DFT results

- clean (0001) surface of cobalt, surface Co atom (bonded to 9 Co, and to Ti of the adsorbate; level with the adsorbate-free surface's top heavy atom; one of 2 alike) beside the adsorbed product of the step Ti(NMe2)4 → Ti(NMe2)3* + NMe2*, surface coverage 1.19 nm⁻²: r²SCAN on r²SCAN+rVV10 geometries (remark: the product may have lower forms) Bader charge of Co (ground state) -0.37 e, Bader charge of Co (with the core hole, counting its charge) -0.41 e, local spin moment of Co (ground state) 1.62 μB, local spin moment of Co (with the core hole) 0.35 μB, range of the initial-state Co 2p3/2 shifts over the like atoms (highest less lowest) 0.09 eV